Simulation summary

At the DFT-r2SCAN level, hexagonal Ir3ScB2 [P6/mmm] (remark: metallic, and in good metals electrons carry most of the heat) shows a B/G of 1.82, a speed of sound (longitudinal) of 5.84 km s⁻¹, a transverse wave speed c_T of 3.29 km s⁻¹, a mean sound speed of 3.66 km s⁻¹, a T_Debye of 465 K and a minimal lattice thermal conductivity (k_min) of 1.3 W/m-K.